Formula; Symmetry; Functional; Result
monoclinic RaSeF; C2/m; r²SCAN+rVV10; "electron mass (at 13° from [101]) 0.70 m_e; electron mass (along b) 2.2 m_e; electron mass (at 3° from [10−1]) 2.3 m_e"
rhombohedral Y3MnCo8; R3m; r2SCAN; "resistivity times mean free path along worst axis 25.7 ×10⁻¹⁶ Ω m²; spin polarisation of current 39 %"
K2PbNpCl8; P2/m; r²SCAN+U; formation energy -1.95 eV/atom
orthorhombic Ta3FeRu2; Cmmm; r2SCAN; sizes of spin moments (with spin-orbit coupling, Fe) 2.19 μB
Ba3Ga2Al4; P-6m2; r2SCAN; "elastic constant (C11) 88.1 GPa; elastic constant (C12) 27.2 GPa; elastic constant (C13) 16.1 GPa; elastic constant (C33) 61.7 GPa; elastic constant (C44) 24.1 GPa"
tetragonal Sr2RuPt3Ge4; P-4m2; r2SCAN; "mean Bader basin volume (Sr) 17.4 Å³; mean Bader basin volume (Ru) 19.9 Å³; mean Bader basin volume (Pt) 24.2 Å³; mean Bader basin volume (Ge) 16.4 Å³"
monoclinic K2SiSe3; C2/m; r²SCAN+rVV10; "electrons per atom (filled shells, K 3p) 6.0; band centre from the valence band top (filled shells, K 3p) -13.21 eV; electrons per atom (filled shells, Si 3p) 2.3; electrons per atom (filled shells, Se 4p) 4.8; band centre from the valence band top (filled shells, Se 4p) -1.68 eV"
tetragonal La2Pt4Sb3As; P-4m2; r2SCAN; "mean Bader charge (La) 1.66 e; mean Bader charge (Pt) -1.04 e; mean Bader charge (Sb) 0.32 e; mean Bader charge (As) -0.12 e"